DFT results

Calculations on monoclinic BaMoAsPO8 (space group Cm, No. 8) with MS2 yield a net magnetization of 0.17 μ_B/atom.
Calculations on the (001) surface of Co (space group Fm-3m) (5.2 Å film) with DFT (PBEsol) yield a net magnetization of 1.81 μ_B/atom.
Calculations on the tetragonal LiMnPO4 (100) surface (space group I-4, No. 82) (4.8 Å film) with DFT (PBEsol) yield a net magnetization of 0.71 μ_B/atom.
With DFT (r2SCAN), we obtain for the trigonal CoAgCu (11-20) surface (space group P3m1, No. 156) (4.0 Å film) (remark: not the ground state) a net magnetization of 0.68 μ_B/atom.
Calculations on the orthorhombic FeNi3B2 (110) surface (space group Fmm2, No. 42) (5.4 Å film) with DFT (PBE) yield a net magnetization of 0.48 μ_B/atom.
Calculations on a film, in (001) orientation, of Ag (about 10 Å thick, with Ti for the outermost Ag) with DFT (PBEsol) yield a net magnetization of 0.45 μ_B/atom.
With DFT (PBE), we obtain for the cubic MnS2 (001) surface (space group Pa-3, No. 205) (10.9 Å film) a net magnetization of 0.64 μ_B/atom.
Calculations on the (110) surface of MnCo2Pd (space group P4mm) (3.9 Å film) with DFT (PBE) yield a net magnetization of 1.99 μ_B/atom.
With DFT (PBEsol), we obtain for a (0001) film of Fe3Sn (about 8 Å thick, with Ga for the outermost Sn) a net magnetization of 1.69 μ_B/atom.
Calculations on the monoclinic Li2MnO2F (010) surface (space group Cc, No. 9) (8.7 Å film) with DFT (PBEsol) yield a net magnetization of 0.67 μ_B/atom.
Calculations on MoCoB (space group P-62m) with DFT (PBE) yield a net magnetization of 0.07 μ_B/atom.
Calculations on the orthorhombic Co4Cu (001) surface (space group Immm, No. 71) (12.2 Å film) with DFT (PBE) yield a net magnetization of 1.30 μ_B/atom.
With DFT (PBE), we obtain for the (10-10) surface of CoCu (space group P63/mmc) (4.3 Å film) a net magnetization of 0.88 μ_B/atom.
With DFT (PBEsol), we obtain for C14 Laves phase NbFe2 (space group P63/mmc, No. 194) (remark: doubtful) a net magnetization of 0.13 μ_B/atom.
Calculations on the (10-10) surface of CoNi (space group R-3m) (4.2 Å film) with DFT (PBEsol) yield a net magnetization of 1.24 μ_B/atom.
Calculations on tetragonal Mn2ZnAl (space group P4/mmm, No. 123) with DFT (PBE) yield a net magnetization of 1.26 μ_B/atom.